Simulation summary

Y2ScCu3 (P4/mmm), (101) surface, 15.9 Å film
functional: SevenNet-l3i5 (machine-learned potential)
surface energy: 1.10 J/m2

Pd2Au2Ag3(1 0 0) surface (C2/m), 8.8 Å film
functional: HISS
remark: doubtful: it includes the strain energy of another functional's geometry
surface energy: 1.24 J/m2

SrScCuSeTe2(1 1 0) surface (Cmcm), 11.9 Å film
functional: optB86b-vdW
remark: doubtful: it includes the strain energy of another functional's geometry
surface energy: 0.67 J/m2

Sc2ZnGa(1 1 0) surface (Fm-3m), 9.3 Å film
functional: GGA-PBEsol
surface energy: 1.46 J/m2

BaMg2Ga6(1 0 0) surface (Immm), 6.5 Å film
functional: HSE06
remark: doubtful: it includes the strain energy of another functional's geometry
surface energy: 0.78 J/m2

VMnAl2(1 1 0) surface (F-43m), 16.6 Å film
functional: SevenNet-0 (machine-learned potential)
surface energy: 1.60 J/m2

In3Se2S2(0 0 1) surface (C2/m), 6.6 Å film
functional: PET-OMat-S (machine-learned potential)
surface energy: 0.17 J/m2

Nb5Te4(1 0 1) surface (I4/m), 13.7 Å film
functional: r²SCAN
surface energy: 1.00 J/m2

Ta3TiC3Si(0 1 0) surface (Cm), 7.6 Å film
functional: HSE03
remark: doubtful: it includes the strain energy of another functional's geometry
surface energy: 3.35 J/m2

LaScP2(10-10) surface (R-3m), 11.5 Å film
functional: LDA
remark: doubtful: it includes the strain energy of another functional's geometry
surface energy: 1.61 J/m2

AlCu(0 1 0) surface (P21/m), 11.9 Å film
functional: MS-PBEl
remark: doubtful: it includes the strain energy of another functional's geometry
surface energy: 1.42 J/m2

BaCoNiP2(1 0 0) surface (I-4m2), 7.6 Å film
functional: GGA-PBEsol
surface energy: 1.00 J/m2

TaPt(1 1 0) surface (P4/nmm), 11.8 Å film
functional: SCAN+rVV10
remark: doubtful: it includes the strain energy of another functional's geometry
surface energy: 2.39 J/m2

Ir6Al2B (Fm-3m), (111) surface, 18.1 Å film
functional: PET-OMAD-S (machine-learned potential)
surface energy: 2.18 J/m2

In4AlPSb4(1 0 0) surface (Imm2), 4.4 Å film
functional: MACE-MPA-0 (machine-learned potential)
surface energy: 0.34 J/m2

TlAsTe2(11-20) surface (R3m), 4.2 Å film
functional: optB88-vdW
remark: doubtful: it includes the strain energy of another functional's geometry
surface energy: 0.30 J/m2

CaAgGa4(1 1 0) surface (C2/m), 10.2 Å film
functional: r²SCAN
surface energy: 0.73 J/m2

BaPtIn2(1 1 0) surface (Cmcm), 8.4 Å film
functional: r²SCAN
surface energy: 0.80 J/m2

Hf3N(11-20) surface (P6322), 11.0 Å film
functional: r²SCAN
surface energy: 2.80 J/m2

Au3In3Sn(0001) surface (R-3), 11.3 Å film
functional: HSE06
remark: doubtful: it includes the strain energy of another functional's geometry
surface energy: 0.44 J/m2

Ag6Al(0001) surface (R-3), 7.0 Å film
functional: PET-OMat-S (machine-learned potential)
surface energy: 0.77 J/m2

NiTe(11-20) surface (R3m), 20.7 Å film
functional: optB88-vdW
remark: doubtful: it includes the strain energy of another functional's geometry
surface energy: 0.69 J/m2

La6GeSe5 (C2/m), (010) surface, 19.3 Å film
functional: HISS
remark: doubtful: it includes the strain energy of another functional's geometry
surface energy: 0.84 J/m2

Zr2IrP (P21/m), (010) surface, 3.8 Å film
functional: GGA-PBEsol
surface energy: 2.04 J/m2

HfZr2S6(11-20) surface (P-3m1), 7.0 Å film
functional: GGA-PBEsol
surface energy: 0.35 J/m2

NpAs2(1 0 0) surface (P4/nmm), 9.8 Å film
functional: PET-OMat-S (machine-learned potential)
surface energy: 1.18 J/m2

CaYRhGa(0 1 0) surface (Amm2), 6.0 Å film
functional: GGA-PBEsol
surface energy: 1.09 J/m2

BaPd2Ge(11-20) surface (R-3m), 8.7 Å film
functional: GGA-PBEsol
surface energy: 0.97 J/m2

RbK2NbO4(1 0 0) surface (I-42m), 14.8 Å film
functional: HSE06
remark: doubtful: it includes the strain energy of another functional's geometry
surface energy: 0.41 J/m2

MnAu2Zn (Fm-3m), (110) surface, 4.4 Å film
functional: HSE06
remark: doubtful: it includes the strain energy of another functional's geometry
surface energy: 0.89 J/m2

ScZrSnC (P-6m2), (11-20) surface, 5.0 Å film
functional: GGA-PBEsol
surface energy: 1.97 J/m2

Pd5CuGa6(0 1 0) surface (Cmmm), 13.0 Å film
functional: HSE06
remark: doubtful: it includes the strain energy of another functional's geometry
surface energy: 0.87 J/m2